BaPtAl6 (P4/mmm) by r2SCAN -> density 4.954 g/cm^3, mean nearest-neighbour distance 2.711 angstrom, length of lattice vector a 4.411 angstrom, cell length c 8.514 angstrom, ⟨dNN⟩ (Pt site, 8-fold coordination) 2.594 angstrom